Computed values

We ran MS-B86bl on Va_{C}^{0} (site 3 of 4) in monoclinic titanium vanadium carbide Ti5V3C4 [Cm] (36-atom simulation cell) and found that its mean density of states in a window of roughly ±0.4 eV centred on E_F is 0.760 states/eV per atom.

We ran DFT (r2SCAN) on Sc_{Pt}^{0} in hexagonal Sc-Pt-Zn compound ScPt2Zn [P63/mmc] (32-atom simulation cell) and found that its mean density of states in a window of roughly ±0.4 eV centred on E_F is 0.431 states/eV per atom.

When Pt_{Si} in Heusler-type Mn3Si (site fraction 1/8) is calculated with DFT-PBEsol (remark: doubtful), the mean density of states in a window of roughly ±0.4 eV centred on E_F is 0.995 states/eV per atom, the near-E_F spin polarization is 57.99 %, the net magnetic moment of the simulation cell (spin only) is 6.204 Bohr magnetons and the maximum site-projected spin moment is 2.194 Bohr magnetons.

We ran HISS on Cu2GeTe3 [Cm] and found that its mean density of states in a window of roughly ±0.4 eV centred on E_F is 0.071 states/eV per atom.

When Va_{Nb}^{0} (site 2 of 3) in tetragonal strontium niobium oxide SrNb7O9 [P4/mmm] (34-atom simulation cell) is calculated with DFT (r2SCAN), the mean density of states in a window of roughly ±0.4 eV centred on E_F is 0.203 states/eV per atom.

We ran DFT (r2SCAN) on Va_{F}^{0} (6-fold site) in tetragonal cesium copper fluoride CsCuF3 [I4/mcm] (30-atom simulation cell) and found that its mean density of states in a window of roughly ±0.4 eV centred on E_F is 0.247 states/eV per atom.

We ran HISS on Ga_{In} in rhombohedral B2CaInO6 [R-3] (site fraction 1/4) and found that its mean density of states in a window of roughly ±0.4 eV centred on E_F is 0.338 states/eV per atom.

When Zn_{Ga} (next to 6 Ga, 1 Ni and 6 Pd) in rhombohedral Pd-Ni-Ga compound Pd3NiGa4 [R3] (doped with 12.5% zinc) is calculated with r²SCAN+rVV10, the mean density of states in a window of roughly ±0.4 eV centred on E_F is 0.374 states/eV per atom.

When Bi substituting for Sc (next to 3 Se) in Sc7Co2Se2 [Imm2] (1 in 21) is calculated with DFT (LDA), the mean density of states in a window of roughly ±0.4 eV centred on E_F is 0.842 states/eV per atom.

When trigonal Co-Ni-Cu compound Co3NiCu4 [P3m1] is calculated with rMS-RPBEl, the mean density of states in a window of roughly ±0.4 eV centred on E_F is 0.706 states/eV per atom, the near-E_F spin polarization is -54.58 % and the maximum site-projected spin moment is 1.844 Bohr magnetons.

We ran r²SCAN-L on orthorhombic Au-Cu-Ga compound Au3CuGa2 [Pmmn] and found that its mean density of states in a window of roughly ±0.4 eV centred on E_F is 0.318 states/eV per atom.

We ran DFT-PBEsol on a neutral Al-on-Ti antisite in TiW2Mo4Al [R-3m] (32-atom cell) and found that its mean density of states in a window of roughly ±0.4 eV centred on E_F is 0.821 states/eV per atom.

We ran AM05 on Ag_{Pd} (site 2 of 2) in monoclinic yttrium palladium phosphide YPd4P2 [C2/m] (site fraction 1/16) and found that its mean density of states in a window of roughly ±0.4 eV centred on E_F is 0.411 states/eV per atom.

When La substituting for Ti in B2 TiRu [Pm-3m] (25% La) is calculated with r²SCAN+SOC, the mean density of states in a window of roughly ±0.4 eV centred on E_F is 0.486 states/eV per atom.

We ran optPBE-vdW on tetragonal hafnium zirconium niobium nitride Hf2ZrNbN4 [P4/mmm] and found that its mean density of states in a window of roughly ±0.4 eV centred on E_F is 0.395 states/eV per atom.

We ran DFT (r2SCAN) on a neutral Y vacancy in YAu2Si2 [I4/mmm] (25-atom cell) and found that its mean density of states in a window of roughly ±0.4 eV centred on E_F is 0.269 states/eV per atom.